Task: estimate the r2SCAN result for the (100) surface of CuO$_6$Ru$_2$ (P4$_2$/mnm, no. 136) (6.7 Å thick film).
Answer: electronic density of states near the Fermi level (within about 0.2 eV) 0.618 states/eV per atom

Q: What does WC give for InGa3B2As6 (Pm)?
A: The electronic density of states near the Fermi level (within about 0.4 eV) is 0.038 states/eV per atom.

Q: What does r2SCAN give for the (010) surface of Rh2O3 (Pbcn) (7.7 Å film)?
A: The electron work function is 5.57 eV.

Task: estimate the PBEsol result for Sr2Ag2Ga (C2/c).
Answer: electronic density of states near the Fermi level (within about 0.2 eV) 0.611 states/eV per atom

Q: What does r2SCAN0 give for the point defect O$_{\mathrm{F}}$ in F$_6$Fr$_2$NaTl (Fm$\bar{3}$m, no. 225) (4.17% O substitution)?
A: The theoretical HOMO-LUMO energy gap ΔE$_{HL}$ is 5.178 eV, the net magnetic moment of the simulation cell (spin only) is 1 Bohr magnetons and the largest single-site spin moment (m$_{max}$) is 0.786 Bohr magnetons.

Q: What does PBEsol+D3 give for the (110) surface of CdZnSSe (Pmn21) (14.0 Å film) (remark: doubtful: it includes the strain energy of another functional's geometry)?
A: The surface formation energy is 0.60 J/m².

Task: estimate the r2SCAN result for Co substituting for Ni in YPt3Ni2 (P6/mmm) (1 in 12).
Answer: lattice constant a 5.282 Å, c-axis length 4.038 Å, ⟨d$_{NN}$⟩ (dopant site, 6-fold coordination) 2.549 Å and per-atom volume change ΔV/V$_0$ 0.412 %

Task: estimate the vdW-DF3-opt2 result for the (001) surface of Co$_4$Ge$_6$Mg (I$\bar{4}$2m, no. 121) (12.9 Å thick film).
Answer: electron work function 5.10 eV